First-principles data

Within GGA-PBEsol, ScHfZnIn (space group P4mm, No. 99) is found to have a K0 of 96 GPa.